Computed values

Crystal, Space group, System, Method, Result
LaSbO₄, No. 14, substitutional Te on the Sb site, the study of a defect in HSE06 (with r2SCAN+rVV10's lattice and size correction), HSE06 defect acceptor level above the VBM 3.54 eV; depth of the deepest CTL from the closest band edge (HSE06 hybrid functional) 1.59 eV; dopant donor level below the CBM (HSE06) 1.59 eV
Mg₆Pt₅Zn, No. 10, -, r²SCAN, atomic volume 16 Å³/atom
TmPt₇, No. 225, -, r²SCAN, incompressibility 230 GPa
Fe5Pt3, Cmmm, (111) surface, r²SCAN, specific surface energy 2.1 J m⁻²